First-principles data

WAl4 (I4/m), (110) surface, 4.6 Å film / GGA-PBE / DOS within ~0.2 eV of E$_F$: 0.791 states/eV per atom
TiS, (11$\bar{2}$0)-cut slab, ~11 Å thick, outermost S replaced by Te / PW91 / DOS within ~0.2 eV of E$_F$: 0.731 states/eV per atom / DOS spin polarization near E$_F$: 6.88 % / maximum local spin moment: 0.552 μ_B
cubic Ir$_3$Fe(111) (Pm$\bar{3}$m), 6.5 Å thick film / revPBE (remark: doubtful) / DOS within ~0.2 eV of E$_F$: 1.526 states/eV per atom
RuIr5 (C2/m), (010) surface, 8.1 Å film / DFT-LDA (remark: doubtful) / DOS within ~0.2 eV of E$_F$: 1.158 states/eV per atom